formula & symmetry & system & experiment & theory & result \\
\hline
R-Nb2O5 & C2/m & -1.2% uniaxial strain along [001] & unstrained Nb2O5 (phase not stated): electron mass 3 m_e (density-of-states) & DFT (PBEsol) & CBM effective mass 0.54 m_e \\
hexagonal LaCdPb & #186 & - & - & r2SCAN meta-GGA & density of states N(E) averaged over approximately E_F ± 0.2 eV 0.634 states/eV per atom \\
triclinic C20H18N4 & #2 & - & - & r²SCAN+D3(BJ) & wavenumber of the lowest-lying optical phonon at the Brillouin zone centre (negative if imaginary) 59.55 cm⁻¹ \\
WNb2MoAs4 & Pmm2 & - & - & PET-OMAD-S (machine-learned potential) & ΔH_f -0.43 eV atom⁻¹ \\